DFT results

Si(100)-(2×1), with one Cl on each dimer atom, SiH3Cl adsorbed, 1.18 nm² cell; r2SCAN+rVV10; minimum Si(molecule)–Cl(surface) distance 3.65 Å